Computed values

formula, symmetry, functional, remark, magnetic moment per atom [μ_B/atom], expt.
SrZnSi, "P6_3/mmc, hexagonal", r2SCAN+rVV10, -, 0.0, -
zinc-blende BeS, F-43m, r2SCAN, -, 0.0, -
alpha-GeTe, "R3m, rhombohedral", rev-vdW-DF2, -, 0.0, -
CsLi2(OH)3, "P2_1/m, monoclinic", HSE06, -, 0.0, -
CaCd2O3, "Imm2, orthorhombic", r2SCAN+rVV10, -, 0.0, -
Fe2TiAl, Fm-3m, r2SCAN, -, 0.3, Fe2TiAl (phase not stated): saturation moment per atom 0.0275 μB (4.2 K)
CaMg2As2, "P-3m1, trigonal", HSE06, -, 0.0, -
CsCl-type TiZn, -, r2SCAN, -, 0.0, -
P4N4F8, "P2_1/c, monoclinic", r2SCAN+rVV10, -, 0.0, -
PtO, P42/mmc, r2SCAN+rVV10, -, 0.0, -
BaSbF5, "Pbcm, orthorhombic", r2SCAN, -, 0.0, -
SmPt2Si2, "P4/nmm, tetragonal", r2SCAN, 4f moments left out, 0.0, -
Ga2SiTe, "I-42d, tetragonal", HSEsol, -, 0.0, -
TaFeGe, "Pnma, orthorhombic", PBEsol, -, 0.0, -
LaB3O6, C2/c, r2SCAN, -, 0.0, -
Ti6Co7Al17, "Fm-3m, cubic", r2SCAN, -, 0.0, -